Simulation summary

| formula | symmetry | system | method | remark | E_f [eV] |
|---|---|---|---|---|---|
| RuCo3Si8 | Fmmm, #69 | neutral V_{Co} (site 1 of 2), 24-atom simulation cell, with respect to the elemental phases | BEEF-vdW | doubtful: it includes the strain energy of another functional's geometry | 1.8 |
| Pd8InSn2 | Immm | neutral Pd vacancy (next to 1 In, 7 Pd and 3 Sn), 33-atom cell, from the pure elements | HSE06 | doubtful: it includes the strain energy of another functional's geometry | 1.5 |